Computed values

Calculations on the Sc-vacancy pair (Sc_{Hf}–Vac_{O}) in monoclinic hafnium dioxide (charge +2, spin 1/2, on the O site with 3 Hf at a mean 2.08 Å, about C1 symmetry, nucleus: Hf with 7 O at 2.03 to 2.23 Å, 2.19 Å from the atom with the most spin) with PBEsol on HSE06 geometries (remark: the isotropic part lacks core polarization) yield an isotropic ¹⁷⁷Hf hyperfine coupling a of -9.16 MHz and an axial ¹⁷⁷Hf hyperfine coupling b (A∥ = a + 2b) of -0.12 MHz. With DD-PBE0 on HSE06 geometries, we obtain for the N-W pair (N_{O}–W_{Hf}) in HfZrO4 (hafnium zirconate) (Pc) (polar orthorhombic phase, Hf and Zr in alternate (001) planes, charge -1, spin 1, on the O site with 2 Hf and 2 Zr at a mean 2.19 Å, about C1 symmetry, nucleus: Hf with 6 O at 2.06 to 2.24 Å and 1 N at 2.19 Å, 3.42 Å from the atom with the most spin) (remark: hardly checked against measurements for such a metal; the isotropic part lacks core polarization) an isotropic ¹⁷⁷Hf hyperfine coupling a of 13.9 MHz and an axial ¹⁷⁷Hf hyperfine coupling b (A∥ = a + 2b) of 0.54 MHz. Calculations on the Hf-Zr pair (Hf_{Al}–Zr_{Al}) in α-aluminium oxide (R-3c) (charge +1, spin 1/2, about C3 symmetry, nucleus: Hf with 6 O at 2.00 to 2.13 Å, part of the defect, 2.75 Å from the atom with the most spin) with r2SCAN on HSE06 geometries (remark: hardly checked against measurements for such a metal; the orbital term is left out, and may be large; the isotropic part lacks core polarization) yield an isotropic ¹⁷⁷Hf hyperfine coupling a of 1.79 MHz and an axial ¹⁷⁷Hf hyperfine coupling b (A∥ = a + 2b) of 3.27 MHz. Calculations on the Hf-N pair (Hf_{Y}–N_{O}) in cubic yttrium(III) oxide (charge -1, spin 1/2, on the Y site with 6 O at a mean 2.28 Å, about C1 symmetry, nucleus: Hf with 1 N at 2.03 Å and 5 O at 2.09 to 2.35 Å, part of the defect, 3.58 Å from the atom with the most spin) with HSE06 (remark: hardly checked against measurements for such a metal; the isotropic part lacks core polarization) yield an isotropic ¹⁷⁷Hf hyperfine coupling a of 10.5 MHz and an axial ¹⁷⁷Hf hyperfine coupling b (A∥ = a + 2b) of -0.10 MHz. Calculations on a Ni-for-Hf substitution in HfSiO4 (hafnium(IV) silicate) (I41/amd) (charge -2, spin 1, about C2v symmetry, nucleus: Hf with 8 O at 2.06 to 2.31 Å, 3.43 Å from the atom with the most spin, mean of 2 alike) with PBEsol on HSE06 geometries (remark: hardly checked against measurements for such a metal; the isotropic part lacks core polarization) yield an isotropic ¹⁷⁷Hf hyperfine coupling a of -1.64 MHz and an axial ¹⁷⁷Hf hyperfine coupling b (A∥ = a + 2b) of 0.13 MHz.